First-principles data

Q: What does PET-OMat-S (machine-learned potential) give for Ta3Ti2WRu6 (Imm2)?
A: The shear modulus (Hill average) is 92.40 GPa, the Young's modulus (Hill average) is 245.2 GPa, the highest zone-centre vibration of the computed cell is 275.6 cm⁻¹, the energy of mixing from Ta5WRu6 and Ti5WRu6 in the Immm structure is 24.45 meV/atom, the Poisson's ratio (Hill average) is 0.327 and the longitudinal speed of sound in a polycrystal is 5.290 km/s.

Task: estimate the PET-OMat-S (machine-learned potential) result for Zr$_{5}$HfB$_{3}$N$_{2}$ (Cm).
Answer: shear modulus (Hill average) 103.1 GPa, Young's modulus (Hill average) 254.5 GPa, highest zone-centre vibration of the computed cell 620.3 cm⁻¹, energy of mixing from Zr6B3N2 and Hf6B3N2 in the C2/m structure 1.051 meV/atom, Poisson's ratio (Hill average) 0.234 and longitudinal speed of sound in a polycrystal 6.455 km/s

Task: estimate the PET-OMAD-S (machine-learned potential) result for Al$_{9}$Pt$_{3}$Ir$_{3}$W$_{2}$Mo$_{7}$ (P1).
Answer: shear modulus (Hill average) 80.47 GPa, Young's modulus (Hill average) 214.4 GPa, highest zone-centre vibration of the computed cell 492.5 cm⁻¹, energy of mixing from Mo3IrPtAl3 and W3IrPtAl3 in the P3 structure -0.894 meV/atom, Poisson's ratio (Hill average) 0.333 and longitudinal speed of sound in a polycrystal 5.299 km/s

Q: What does MACE-MPA-0 (machine-learned potential) give for In5AsP3Sb (P1)?
A: The shear modulus (Hill average) is 23.69 GPa, the Young's modulus (Hill average) is 62.56 GPa, the highest zone-centre vibration of the computed cell is 310.3 cm⁻¹, the energy of mixing from In5As4Sb and In5P4Sb in the I-4 structure is -2.131 meV/atom, the Poisson's ratio (Hill average) is 0.320 and the Vickers hardness (empirical estimate) is 3.577 GPa.

Q: What does PET-OMAD-S (machine-learned potential) give for the magnesium lead sulfide MgPb$_{3}$S$_{4}$ (R-3m)?
A: The shear modulus (Hill average) is 26.24 GPa, the Young's modulus (Hill average) is 68.43 GPa, the elastic constant C11 is 84.47 GPa, the elastic constant C12 is 35.98 GPa, the elastic constant C13 is 48.73 GPa and the elastic constant C33 is 91.03 GPa.

Task: estimate the MACE-MPA-0 (machine-learned potential) result for the vanadium tantalum germanide VTaGe (P-62m).
Answer: shear modulus (Hill average) 92.99 GPa, Young's modulus (Hill average) 240.7 GPa, elastic constant C11 297.7 GPa, elastic constant C12 138.9 GPa, elastic constant C13 145.0 GPa and elastic constant C33 301.6 GPa

Task: estimate the PET-OMat-S (machine-learned potential) result for ordered FeAsSb$_{0.75}$P$_{0.25}$ (Cm).
Answer: shear modulus (Hill average) 74.29 GPa, Young's modulus (Hill average) 183.5 GPa, highest zone-centre vibration of the computed cell 361.2 cm⁻¹, energy of mixing from FeAsP and FeAsSb in the P2/m structure -3.953 meV/atom, Poisson's ratio (Hill average) 0.235 and longitudinal speed of sound in a polycrystal 5.325 km/s

Task: estimate the DFT-PBEsol result for B8 AlAs.
Answer: shear modulus (Hill average) 39.68 GPa, Young's modulus (Hill average) 103.8 GPa, elastic constant C11 145.3 GPa, elastic constant C12 61.73 GPa, elastic constant C13 60.92 GPa and elastic constant C33 154.8 GPa
Experimentally, AlAs (F-43m) has a shear modulus of 42.4 GPa and a Young's modulus of 116 GPa.

Task: estimate the MACE-MPA-0 (machine-learned potential) result for Sc$_{5}$As$_{4}$Se (Immm).
Answer: shear modulus (Hill average) 58.41 GPa, Young's modulus (Hill average) 140.9 GPa, Poisson's ratio (Hill average) 0.206, longitudinal speed of sound in a polycrystal 5.700 km/s, transverse speed of sound in a polycrystal 3.467 km/s and elastic Debye temperature 415.8 K

Q: What does PET-OMAD-S (machine-learned potential) give for PdAuIn2 (P4/mmm)?
A: The shear modulus (Hill average) is 10.18 GPa, the Young's modulus (Hill average) is 29.59 GPa, the elastic constant C11 is 114.7 GPa, the elastic constant C12 is 100.8 GPa, the elastic constant C13 is 103.7 GPa and the elastic constant C33 is 111.4 GPa.

Q: What does MACE-MPA-0 (machine-learned potential) give for GaAlSiO$_{5}$ (Cmc2$_{1}$)?
A: The shear modulus (Hill average) is 91.01 GPa, the Young's modulus (Hill average) is 238.4 GPa, the highest zone-centre vibration of the computed cell is 919.5 cm⁻¹, the energy of mixing from Al2SiO5 and Ga2SiO5 in the Cmcm structure is 2.052 meV/atom, the Poisson's ratio (Hill average) is 0.309 and the longitudinal speed of sound in a polycrystal is 8.756 km/s.

Q: What does PET-OMat-S (machine-learned potential) give for ordered Si$_{0.25}$Ge$_{0.75}$C (Amm2)?
A: The shear modulus (Hill average) is 125.7 GPa, the Young's modulus (Hill average) is 299.8 GPa, the energy of mixing from SiC and GeC in the P42/mnm structure is 10.43 meV/atom, the Poisson's ratio (Hill average) is 0.192, the Vickers hardness (empirical estimate) is 18.98 GPa and the longitudinal speed of sound in a polycrystal is 8.159 km/s.

Q: What does PET-OMat-S (machine-learned potential) give for the rubidium manganese chloride RbMnCl$_{3}$ (P4/mbm) (remark: not the ground state)?
A: The shear modulus (Hill average) is 15.79 GPa, the Young's modulus (Hill average) is 40.76 GPa, the elastic constant C11 is 52.71 GPa, the elastic constant C12 is 20.42 GPa, the elastic constant C13 is 23.21 GPa and the elastic constant C33 is 53.33 GPa.

Q: What does MACE-MPA-0 (machine-learned potential) give for GaPOS$_{3}$ (P1)?
A: The shear modulus (Hill average) is 13.68 GPa, the Young's modulus (Hill average) is 33.46 GPa and the Poisson's ratio (Hill average) is 0.223.

Task: estimate the PET-OMAD-S (machine-learned potential) result for ordered InGaS$_{1.5}$Se$_{1.5}$ (C2).
Answer: shear modulus (Hill average) 19.67 GPa, Young's modulus (Hill average) 54.11 GPa, Poisson's ratio (Hill average) 0.376, longitudinal speed of sound in a polycrystal 4.283 km/s, transverse speed of sound in a polycrystal 1.911 km/s and elastic Debye temperature 230.3 K

Task: estimate the DFT-PBEsol result for ordered Mg$_{0.4}$Zn$_{0.6}$S$_{0.8}$Se$_{0.2}$ (Imm2).
Answer: shear modulus (Hill average) 24.63 GPa, Young's modulus (Hill average) 65.80 GPa, Poisson's ratio (Hill average) 0.336, longitudinal speed of sound in a polycrystal 5.294 km/s and transverse speed of sound in a polycrystal 2.633 km/s

Q: What does PET-OMat-S (machine-learned potential) give for Fe5Sn (C2/m)?
A: The shear modulus (Hill average) is 67.18 GPa, the Young's modulus (Hill average) is 172.2 GPa, the Poisson's ratio (Hill average) is 0.282, the longitudinal speed of sound in a polycrystal is 5.122 km/s, the transverse speed of sound in a polycrystal is 2.824 km/s and the elastic Debye temperature is 397.7 K.

Q: What does PET-MAD-S 1.6 (machine-learned potential) give for intermetallic Ru$_{3}$Pd$_{4}$ (C2/m)?
A: The shear modulus (Hill average) is 86.70 GPa, the Young's modulus (Hill average) is 227.8 GPa, the highest zone-centre vibration of the computed cell is 224.7 cm⁻¹, the Poisson's ratio (Hill average) is 0.314, the longitudinal speed of sound in a polycrystal is 5.134 km/s and the transverse speed of sound in a polycrystal is 2.674 km/s.

Q: What does PET-OMat-S (machine-learned potential) give for the zirconium molybdenum germanide Zr$_{2}$Mo$_{3}$Ge$_{4}$ (P2$_{1}$/c)?
A: The shear modulus (Hill average) is 72.11 GPa, the Young's modulus (Hill average) is 188.1 GPa, the Poisson's ratio (Hill average) is 0.304, the longitudinal speed of sound in a polycrystal is 5.545 km/s, the transverse speed of sound in a polycrystal is 2.942 km/s and the elastic Debye temperature is 381.8 K.

Task: estimate the PET-OMat-S (machine-learned potential) result for Y3NiGa3Si2 (P-62m).
Answer: shear modulus (Hill average) 47.30 GPa, Young's modulus (Hill average) 119.4 GPa, elastic constant C11 121.3 GPa, elastic constant C12 55.94 GPa, elastic constant C13 62.94 GPa and elastic constant C33 155.7 GPa

Q: What does PET-OMat-S (machine-learned potential) give for the sodium calcium bromide Na$_{2}$CaBr$_{4}$ (C2/m)?
A: The shear modulus (Hill average) is 5.84 GPa, the Young's modulus (Hill average) is 15.52 GPa, the highest zone-centre vibration of the computed cell is 212.6 cm⁻¹, the Poisson's ratio (Hill average) is 0.330, the longitudinal speed of sound in a polycrystal is 2.752 km/s and the transverse speed of sound in a polycrystal is 1.386 km/s.

Q: What does PET-OMat-S (machine-learned potential) give for intermetallic Pt$_{2}$Cu$_{3}$ (P4/mmm)?
A: The shear modulus (Hill average) is 55.36 GPa, the Young's modulus (Hill average) is 150.4 GPa, the elastic constant C11 is 269.0 GPa, the elastic constant C12 is 121.5 GPa, the elastic constant C13 is 160.5 GPa and the elastic constant C33 is 184.1 GPa.

Q: What does PET-OMat-S (machine-learned potential) give for Fe4Ir (I4/m)?
A: The shear modulus (Hill average) is 87.87 GPa, the Young's modulus (Hill average) is 218.5 GPa, the elastic constant C11 is 257.4 GPa, the elastic constant C12 is 70.49 GPa, the elastic constant C13 is 100.5 GPa and the elastic constant C33 is 220.5 GPa.

Q: What does DFT (r2SCAN) give for ordered Mg$_{0.5}$Hg$_{0.25}$Zn$_{0.25}$Se (I-42m)?
A: The shear modulus (Hill average) is 18.88 GPa, the Young's modulus (Hill average) is 50.65 GPa, the elastic constant C11 is 69.01 GPa, the elastic constant C12 is 46.65 GPa, the elastic constant C13 is 45.46 GPa and the elastic constant C33 is 65.67 GPa.

Q: What does PET-OMAD-S (machine-learned potential) give for Al$_{4}$CdAsP$_{3}$S (Pm)?
A: The shear modulus (Hill average) is 35.79 GPa, the Young's modulus (Hill average) is 92.71 GPa, the highest zone-centre vibration of the computed cell is 464.5 cm⁻¹, the energy of mixing from CdAl4P4S and CdAl4As4S in the R3m structure is 1.334 meV/atom, the Poisson's ratio (Hill average) is 0.295 and the longitudinal speed of sound in a polycrystal is 6.175 km/s.

Q: What does SevenNet-l3i5+D3(BJ) (machine-learned potential) give for CaSb$_{2}$F$_{12}$ (C2)?
A: The shear modulus (Hill average) is 8.10 GPa, the Young's modulus (Hill average) is 20.37 GPa and the Poisson's ratio (Hill average) is 0.258.

Task: estimate the PET-OMat-S (machine-learned potential) result for the silver copper aluminum telluride AgCuAl$_{2}$Te$_{4}$ (I-42m).
Answer: shear modulus (Hill average) 17.26 GPa, Young's modulus (Hill average) 46.04 GPa, elastic constant C11 60.03 GPa, elastic constant C12 41.09 GPa, elastic constant C13 37.75 GPa and elastic constant C33 62.49 GPa

Q: What does PET-MAD-S 1.6+D3(BJ) (machine-learned potential) give for ordered Sb$_{2}$S$_{0.5}$Te$_{2.5}$ (C2/m)?
A: The shear modulus (Hill average) is 18.34 GPa, the Young's modulus (Hill average) is 45.88 GPa and the Poisson's ratio (Hill average) is 0.251.

Task: estimate the PET-OMat-S+D3(BJ) (machine-learned potential) result for the barium palladium sulfide BaPdS$_{2}$ (Cmcm).
Answer: shear modulus (Hill average) 21.52 GPa, Young's modulus (Hill average) 55.89 GPa, Poisson's ratio (Hill average) 0.298, longitudinal speed of sound in a polycrystal 3.838 km/s, transverse speed of sound in a polycrystal 2.057 km/s and elastic Debye temperature 233.5 K

Task: estimate the PET-OMat-S (machine-learned potential) result for the nickel tin antimonide Ni$_{2}$SnSb (Pbcm).
Answer: shear modulus (Hill average) 46.61 GPa, Young's modulus (Hill average) 123.0 GPa, Poisson's ratio (Hill average) 0.319, longitudinal speed of sound in a polycrystal 4.529 km/s, transverse speed of sound in a polycrystal 2.336 km/s and elastic Debye temperature 300.6 K

Task: estimate the SevenNet-l3i5 (machine-learned potential) result for the calcium zirconium oxide Ca$_{2}$Zr$_{3}$O$_{8}$ (C2/m).
Answer: shear modulus (Hill average) 44.89 GPa, Young's modulus (Hill average) 118.3 GPa, Poisson's ratio (Hill average) 0.318, longitudinal speed of sound in a polycrystal 6.347 km/s, transverse speed of sound in a polycrystal 3.281 km/s and elastic Debye temperature 445.8 K

Q: What does SevenNet-l3i5 (machine-learned potential) give for intermetallic Mg$_{4}$IrRh$_{3}$ (R-3m)?
A: The shear modulus (Hill average) is 38.71 GPa, the Young's modulus (Hill average) is 105.9 GPa, the elastic constant C11 is 199.3 GPa, the elastic constant C12 is 108.2 GPa, the elastic constant C13 is 94.19 GPa and the elastic constant C33 is 205.2 GPa.